DFT results

When an ordered alloy with O on 1 of 16 Si sites in Si (Fd-3m) (neutral Si15O cell of symmetry Imm2, in tension along [111], other stresses relaxed) is calculated with GGA-PBEsol (remark: the cell distorts with no load, and only one orientation of that was followed), the true tensile stress (at 1% tensile strain) is 1.36 GPa, the true tensile stress (at 2.5% tensile strain) is 3.31 GPa, the true tensile stress (at 5% tensile strain) is 6.45 GPa, the true tensile stress (at 7.5% tensile strain) is 9.33 GPa, the true tensile stress (at 10% tensile strain) is 11.9 GPa and the true tensile stress (at 12.5% tensile strain) is 14.0 GPa.
We ran RPBE on an ordered alloy with P on 1 of 8 N sites in AlN (P63mc) (wurtzite structure, neutral Al8N7P cell of symmetry P3m1, in tension along [0001], other stresses relaxed) and found that its true tensile stress (at 11.2% tensile strain) is 25.1 GPa and its true tensile stress (at 11.6% tensile strain) is 25.1 GPa.